With r²SCAN+U, we obtain for Ni3(AsO4)2 in Cmce (remark: without scattering by spins) a lattice thermal conductivity along the a axis at 300 K from the Boltzmann transport equation with r2SCAN+U of 14.87 W/(m·K), a lattice contribution to the thermal conductivity along b at 300 K (Peierls–Boltzmann equation, r2SCAN with a Hubbard U correction) of 13.02 W/(m·K), a r²SCAN+U Boltzmann transport lattice thermal conductivity κ_lat along [001] at 300 K of 16.63 W/(m·K), a maximum directional κL at 300 K from the r2SCAN+U phonon Boltzmann transport equation of 16.63 W/(m·K) and a r2SCAN+U BTE mean phonon thermal conductivity at 300 K neglecting phonon-isotope scattering of 14.98 W/(m·K). Calculations on Li₃V₅O₁₀ in P1̄ with derived from Berry phases for the Born charges (r²SCAN+U) yield a max. principal BEC of V of 5.72 e. Calculations on Y₂NiIn₂Sn₄ in Cmmm with DFT-r2SCAN yield a magnetic moment per atom of 0.0 μB per atom. With DFT-r2SCAN, we obtain for FeCo₄Ga in C2/m a modulus of rigidity (G) of 86 GPa and a modulus of elasticity in tension of 223 GPa. Calculations on the (001) surface plane of Hf₄C₂N in C2/m with DFT-r2SCAN yield a surface energy γ of 2.1 J/m². Calculations on LuCu₆In₆ in Immm with DFT-r2SCAN yield a crystal density of 9.23 g/cm^3, a formation energy ΔEcp relative to the most competing phases of 24 meV/atom, an E_coh of 3.40 eV/atom and a DOS at EF of 0.24 per eV per atom. Calculations on HfNb2C3 in P-3m1 with DFT-r2SCAN yield an a* − b* of 8.2. Calculations on ZnIn2TeS3 in P2/m with phonons at Γ and the response to a field (r²SCAN+rVV10) yield an εs (AMSET input) of 10.9 and an effective polar optical phonon energy of 31 meV. With derived from first-order quasi-harmonic phonons in HSE06 (with r²SCAN's k-mesh correction), we obtain for MgNb2O6 in Pbcn a HSE06 thermoelastic relaxation strength Δ at 300 K of 6.78 parts per thousand. Calculations on Sc₃GaO₆ in Ia3̄ with r²SCAN+U yield a crystal density of 4.38 g/cm^3. With DFT-r2SCAN, we obtain for Sr2La2O5 in Cmce a lattice contribution to the c-axis thermal conductivity at 300 K from Boltzmann transport theory at the r2SCAN level of 2.30 W/(m·K). Calculations on the (111) surface plane of Mn₃Si in Pm3̄n with DFT-r2SCAN yield a surface energy γ of 1.5 J/m². With DFT-HSE06, we obtain for ilmenite-type MgGeO₃ (temperature: 300) a phonon thermal conductivity along c at 300 K from Boltzmann transport calculations with the HSE06 hybrid functional of 13.98 W/(m·K). Calculations on the (112) surface plane of D022 VNi₃ in I4/mmm (no spin) with DFT-r2SCAN yield a surface energy γ of 2.5 J/m². With r²SCAN+U, we obtain for Li₄Co₃Sn₃Sb₂O₁₆ in Cm a magnetic moment per atom of 0.0 μB per atom. Calculations on CuMg₂InSe₄ in Cm with DFT-HSE06 yield an average volume per atom of 26 Å^3/atom. Calculations on Mg₄ZnO₅ in I4/m with G0W0 from r²SCAN (with r²SCAN's spin-orbit coupling added) yield a calculated G0W0+SOC direct band gap of 6.99 eV and a calculated ΔEg (direct minus fundamental, SOC-corrected G0W0) of 0.67 eV. With PBEsol, for the best-conducting or the mean polarisation, we obtain for LaB₂C₂ in P4/mbm (wavelength: 633, thickness: 10) a lowest plasmon energy (best-conducting or mean polarization) of 1.46 eV. Calculations on BaGeSi3O9 in P-6c2 with DFT-r2SCAN yield a crystal density of 4.03 g/cm^3, a formation energy ΔEcp relative to the most competing phases of -17 meV/atom and an E_coh of 6.12 eV/atom. With DFT-r2SCAN, we obtain for Mg₃ZnS₄ in Pmn2₁ a high-frequency dielectric constant ε∞ (r2SCAN) of 4.11. With DFT-r2SCAN, we obtain for MgBeSn2P4 in I-4 a K0 of 70 GPa. Calculations on the (100) surface of Mn8Co in I4/mmm with DFT-r2SCAN yield a work function Φ of 3.6 eV. Calculations on MnV₂O₅ in Cmcm with DFT-r2SCAN yield a crystal density of 4.37 g/cm^3, a formation energy ΔEcp relative to the most competing phases of 25 meV/atom and an E_coh of 5.83 eV/atom. Calculations on GeSi7O16 in P3121 with DFT-r2SCAN yield a Λ50 at 300 K (phonon BTE, r2SCAN) of 27.5 nm and a proportion of heat-carrying phonon scattering due to four-phonon interactions in an r2SCAN BTE calculation at 300 K of 32.2 %.